{"formula": "Cs5AuCl4", "sg": "I4/mmm, No. 139", "xc": "PET-OMat-S (machine-learned potential)", "shear modulus (Hill average) [GPa]": 5.57, "Young's modulus (Hill average) [GPa]": 14.22, "elastic constant C11 [GPa]": 17.61, "elastic constant C12 [GPa]": 10.12, "elastic constant C13 [GPa]": 3.88, "elastic constant C33 [GPa]": 24.15}
{"formula": "VC", "sg": "Cmcm", "xc": "PBEsol", "remark": "without LO-TO splitting", "top optical phonon [cm⁻¹]": 612}